Crystal	Space group	System	Method	Mean density of states in a window of roughly ±0.2 eV centred on EF [states/eV per atom]	⟨vF⟩ [10⁵ m/s]	Spin polarization near the Fermi level [%]	Maximum local spin moment [μB]
cubic AlCo2Cr	Fm-3m, cubic	+0.5% biaxial strain in the (111) plane	LDA	1.065	1.208	95.82	1.388